First-principles data

## Cd-Al compound Cd₃Al (space group #123)
PBE results
remark: doubtful; without LO-TO splitting
top zone-centre optical mode: 189 cm⁻¹